DFT results

RbSr3AsSe2 (P4/mmm, #123) (-3% biaxial strain parallel to (001), zero out-of-plane strain) was studied in r²SCAN+rVV10, where its D(E) averaged from about 0.2 eV below to about 0.2 eV above EF equals 0.202 states/eV per atom.
Within DFT-PBE, TiVO4 (I-4m2, #119) (ε_biax = -1% in the (110) plane) is found to have a D(E) averaged from about 0.2 eV below to about 0.2 eV above EF of 0.489 states/eV per atom, an electron spin polarization in an energy window around EF of 93.80 % and a maximum site-projected spin moment of 1.070 Bohr magnetons.
Within DFT-PBE, Ta2ZnSn (Pmmm, #47) is found to have a D(E) averaged from about 0.2 eV below to about 0.2 eV above EF of 0.540 states/eV per atom.
Co2Ni2Cu (R3m) (+1.5% biaxial strain in the (0001) plane) was studied in DFT-PBE, where its D(E) averaged from about 0.2 eV below to about 0.2 eV above EF equals 1.058 states/eV per atom, its electron spin polarization in an energy window around EF equals -68.71 % and its maximum site-projected spin moment equals 1.661 Bohr magnetons.
Fe2Co4InSi (R-3m, #166) (ε_biax = +3% in the (0001) plane) was studied in DFT-PBE (remark: doubtful), where its D(E) averaged from about 0.2 eV below to about 0.2 eV above EF equals 0.352 states/eV per atom and its electron spin polarization in an energy window around EF equals 7.10 %.
Within RPBE, PtAs2 (Pnnm) (on the lattice of NiAs2) is found to have a D(E) averaged from about 0.2 eV below to about 0.2 eV above EF of 0.123 states/eV per atom.
A freestanding sheet of HfSTe (-1% in-plane biaxial strain) was studied in WC, where its D(E) averaged from about 0.2 eV below to about 0.2 eV above EF equals 0.236 states/eV per atom.
Within rev-vdW-DF2, ordered Hf0.6Ti0.4N (R-3m, #166) (+2% strain applied along the [0001] axis) is found to have a D(E) averaged from about 0.2 eV below to about 0.2 eV above EF of 0.365 states/eV per atom.
Within DFT-PBE, ordered W0.75Mo0.25 (R-3m, #166) (ε_biax = +3.6% in the (11-20) plane) is found to have a D(E) averaged from about 0.2 eV below to about 0.2 eV above EF of 0.522 states/eV per atom, an average Fermi velocity of 7.033 10⁵ m/s, a strain energy Es of 58.75 meV per atom and an average in-plane stress (tensile positive) of 15.20 GPa.
Within DFT-PBEsol, TlGaAs2 (P4/mmm) (on the lattice of TlInAs2) is found to have a D(E) averaged from about 0.2 eV below to about 0.2 eV above EF of 0.381 states/eV per atom and an average Fermi velocity of 8.938 10⁵ m/s.
Within DFT-PBE, Hf2Zr2C3N (R3m, #160) (+1.5% strain applied along the [0001] axis) is found to have a D(E) averaged from about 0.2 eV below to about 0.2 eV above EF of 0.163 states/eV per atom, a strain energy Es of 3.582 meV per atom and a uniaxial stress σ (positive in tension) of 6.133 GPa.
SmPd2Ga2 (I4/mmm, #139) (+2% biaxial strain parallel to (110), zero out-of-plane strain) was studied in LDA (VWN), where its D(E) averaged from about 0.2 eV below to about 0.2 eV above EF equals 2.429 states/eV per atom, its electron spin polarization in an energy window around EF equals 78.58 % and its maximum site-projected spin moment equals 5.612 Bohr magnetons.